According to LDA, intermetallic MoRh₆Ga (space group P4/mmm, no. 123) has a density of states within about 0.4 eV of the Fermi level of 0.760 states/eV per atom.